First-principles data

[MACE-MPA-0 (machine-learned potential)] TiSc2SbO6 (R3): elastic tensor component C44 = 52.73 GPa, polycrystalline Poisson's ratio ν (Hill average) = 0.355, longitudinal sound velocity vl (polycrystalline) = 6.565 km/s, isotropic aggregate VS = 3.112 km/s, Debye temperature derived from elastic moduli = 448.7 K
[PET-OMat-S (machine-learned potential)] Ga2CS (P-4m2): elastic tensor component C44 = 68.52 GPa, polycrystalline Poisson's ratio ν (Hill average) = 0.234, longitudinal sound velocity vl (polycrystalline) = 6.234 km/s, isotropic aggregate VS = 3.672 km/s, Debye temperature derived from elastic moduli = 478.6 K
[SevenNet-l3i5 (machine-learned potential)] ScCu2O4 (I41/a): elastic tensor component C44 = 42.99 GPa, polycrystalline Poisson's ratio ν (Hill average) = 0.373, longitudinal sound velocity vl (polycrystalline) = 6.608 km/s, isotropic aggregate VS = 2.975 km/s, Debye temperature derived from elastic moduli = 461.0 K
[SevenNet-0 (machine-learned potential)] Zn2Cd5Se2Te5 (R3m): elastic tensor component C44 = 10.00 GPa, polycrystalline Poisson's ratio ν (Hill average) = 0.370, longitudinal sound velocity vl (polycrystalline) = 3.076 km/s, isotropic aggregate VS = 1.397 km/s, Debye temperature derived from elastic moduli = 147.0 K
[PET-OMAD-S (machine-learned potential)] Al6In2N5As3 (P3m1): elastic tensor component C44 = 0.71 GPa, polycrystalline Poisson's ratio ν (Hill average) = 0.436
[vdW-DF-cx] alpha-aluminium: elastic tensor component C44 = 34.61 GPa, polycrystalline Poisson's ratio ν (Hill average) = 0.331, longitudinal sound velocity vl (polycrystalline) = 6.779 km/s, isotropic aggregate VS = 3.406 km/s, Debye temperature derived from elastic moduli = 447.2 K [observed: C44 = 28.5 GPa (fcc), Poisson's ratio = 0.34 (pure, soft), longitudinal speed of sound = 6300 m/s (293 K), transverse speed of sound = 3.04 km/s (approximate), Debye temperature = 426 K (calorimetric)]
[PBEsol] Al2Ga4As3Sb3 (P3m1): elastic tensor component C44 = 29.85 GPa, polycrystalline Poisson's ratio ν (Hill average) = 0.265, HV (empirical estimate) = 4.966 GPa, longitudinal sound velocity vl (polycrystalline) = 4.560 km/s, isotropic aggregate VS = 2.577 km/s, Debye temperature derived from elastic moduli = 288.8 K
[PBEsol] MgTaRu2 (Fm-3m): elastic tensor component C44 = 99.09 GPa, polycrystalline Poisson's ratio ν (Hill average) = 0.304, longitudinal sound velocity vl (polycrystalline) = 5.534 km/s, isotropic aggregate VS = 2.937 km/s, Debye temperature derived from elastic moduli = 397.6 K
[PET-MAD-S 1.6 (machine-learned potential)] MoPd7 (I4/mmm): elastic tensor component C44 = 88.35 GPa, polycrystalline Poisson's ratio ν (Hill average) = 0.340, longitudinal sound velocity vl (polycrystalline) = 4.786 km/s, isotropic aggregate VS = 2.358 km/s, Debye temperature derived from elastic moduli = 320.2 K
[PET-OMat-S (machine-learned potential)] CoSc2Mg (P4/mmm): elastic tensor component C44 = 44.91 GPa, polycrystalline Poisson's ratio ν (Hill average) = 0.265, longitudinal sound velocity vl (polycrystalline) = 5.427 km/s, isotropic aggregate VS = 3.068 km/s, Debye temperature derived from elastic moduli = 376.7 K
[MACE-MPA-0 (machine-learned potential)] NbHf2Ge2 (P4/mbm): elastic tensor component C44 = 112.3 GPa, polycrystalline Poisson's ratio ν (Hill average) = 0.240, longitudinal sound velocity vl (polycrystalline) = 5.057 km/s, isotropic aggregate VS = 2.958 km/s, Debye temperature derived from elastic moduli = 373.0 K
[PET-OMat-S (machine-learned potential)] Ag3Co4 (I4/mmm): elastic tensor component C44 = 58.35 GPa, polycrystalline Poisson's ratio ν (Hill average) = 0.354, longitudinal sound velocity vl (polycrystalline) = 4.258 km/s, isotropic aggregate VS = 2.023 km/s, Debye temperature derived from elastic moduli = 281.6 K